compound; space group; case; functional; remark; result; expt.
Li6SiWTe8; P-42m; -; DFT-PBEsol; doubtful: it includes the strain energy of another functional's geometry; ΔEf -0.4 eV per atom; -
BAlP2; P-4m2; -; HSE06@PBE; -; theoretical energy band gap 1.3 eV; -
KCu3MnS4; P-43m; (001)-plane biaxial strain: +1.5%, cell clamped out of plane; DFT-PBEsol; -; "density of states N(E) averaged over approximately EF ± 0.2 eV 0.584 states/eV per atom; spin polarisation near the Fermi level 100 %; maximum local spin moment 2.603 Bohr magnetons; strain energy Es 2.852 meV/atom; mean biaxial stress (tension positive) 1.556 GPa"; -
paraelectric hexagonal YMnO3; -; (10-10) biaxial strain, ε = -1%; DFT-PBE; -; "unit-cell edge length c 11.22 angstrom; crystal density 5.043 g/cm³; average nearest-neighbor distance 1.987 angstrom; minimum first-shell coordination distance d_min of Mn 1.873 angstrom; longest Mn bond length in the first coordination shell 2.105 angstrom; out-of-plane strain normal to (10-10) 1.124 %"; unstrained YMnO3 (hexagonal, P63cm): density = 5.14 g/cm³ (single crystal)